Calculated properties

Sc5Zr5Ga6 [Amm2], (010) surface / r²SCAN / surface energy 1.58 J/m2
AlHf [Pnma], (011) slab / r²SCAN / surface energy 1.95 J/m2
AlHg<sub>2</sub>AgS<sub>4</sub> [I-42m] / r²SCAN+rVV10, without spin-orbit coupling, averaged at 300 K, over all directions / mean hole mass 1.65 mₑ
LuNiGa4 [Cmcm] / r²SCAN / shear modulus 53 GPa / Young's modulus 135 GPa
ScAgBa<sub>2</sub>O<sub>4</sub> [P4/mmm] / HSE06 / computed least direct gap 3.30 eV
Cs2NaSmF6 [Fm-3m] / r²SCAN (remark: 4f moments left out) / net moment 0.00 μB/atom
Sn<sub>2</sub>In<sub>2</sub>CuAgS<sub>8</sub> [Imm2] / DD-r²SCANH with spin-orbit coupling / computed band gap 1.45 eV
Al<sub>2</sub>BiS<sub>4</sub> [P4/nnc] / r²SCAN+rVV10 / net moment 0.00 μB/atom
InCd<sub>2</sub>CuSe<sub>4</sub> [I-42m] / HSE06 / net moment 0.00 μB/atom
Cu2ZnSiSe4 [I-42m] / r²SCAN / volume 21.1 Å³/atom
Cu<sub>3</sub>IrY<sub>4</sub> [Pmm2] / r²SCAN / spin polarisation of the current, negative for the minority spin 0.00 % / lowest plasma frequency of any direction 2.09 eV / highest plasma frequency of any direction 4.07 eV / resistivity times mean free path 17.9 10⁻¹⁶ Ω m² / resistivity times mean free path, along the best axis 13.4 10⁻¹⁶ Ω m² / resistivity times mean free path, along the worst axis 49.2 10⁻¹⁶ Ω m²
MgTeO4 [P21/c] / r²SCAN / hole self-trapping energy 0.516 eV / depth of the self-trapped hole's level 1.63 eV